{"compound": "LaBS3", "space_group": "C2/m", "system": "Zn substituting for B, 1 in 8", "method": "PET-OMAD-S (machine-learned potential)", "energy of substitution [eV]": 0.11}
{"compound": "monoclinic ZrGe2N4", "space_group": "Cc", "method": "HSE06", "computed largest energy gap near the Fermi level [eV]": 2.702, "computed E_LUMO − E_HOMO [eV]": 2.702}